DFT results

Crystal	Symmetry	Case	Method	Remark	Result
CsCl-type RuTi	-	+3.6% biaxial strain in the (111) plane	DFT-PBE	without LO-TO splitting	top zone-centre optical mode 224 cm-1
ordered FeSe0.5Te0.5	P3m1, no. 156	-	LDA (VWN)	-	net spin moment 0.0 μB per atom
Al3AsSb2	P3m1, no. 156	-1.5% biaxial strain in the (11-20) plane	DFT-PBE	without LO-TO splitting	top zone-centre optical mode 354 cm-1
Au3PtTh2	P-6m2, no. 187	-	DFT-PBEsol	-	ΔE_f -0.8 eV atom⁻¹
cubic rubidium telluride	-	-	LAK	without LO-TO splitting	top zone-centre optical mode 87 cm-1
Ni4CoMn3	Cmmm, no. 65	+1.6% biaxial strain in the (001) plane, other dimensions held	DFT-PBE	-	largest single-site spin moment (m_max) 3.466 μ_B; average in-plane stress (σ_xx + σ_yy)/2 (tensile > 0) 5.664 GPa
Al4As3Sb	Cm	-	DFT (LDA)	-	longitudinal wave speed c_L in a polycrystal 5.529 km/s; transverse acoustic velocity v_T in polycrystalline form 3.155 km/s; θ_D from elastic constants 363.2 K
IrRu	P-6m2, no. 187	-1.2% biaxial strain in the (0001) plane	DFT-PBE	-	computed electronic band gap 0.0 eV
InAl5N6	P31m, no. 157	-1.5% biaxial strain in the (0001) plane	DFT-PBE	-	energy relative to the unstrained structure 6.660 meV per atom; average in-plane stress (σ_xx + σ_yy)/2 (tensile > 0) -6.389 GPa
Pb5S2Se2Te	Amm2	-	DFT-PBEsol	-	ΔE_f -0.5 eV atom⁻¹
SnHfO4	P2/c, no. 13	-	DFT (r2SCAN)	-	ρ 8.298 g cm⁻³; mean nearest-neighbor separation 2.038 angstrom; a-axis lattice constant 4.815 angstrom; lattice parameter b 5.740 angstrom; unit cell dimension c 5.232 angstrom; cell angle beta (conventional cell) 90.92 degrees
CoRu	Cm, no. 8	-4.5% uniaxial strain along [001]	DFT-PBEsol	-	maximum first-shell Co–neighbour separation r_max 2.584 angstrom; mean lateral strain ε_lat 1.169 %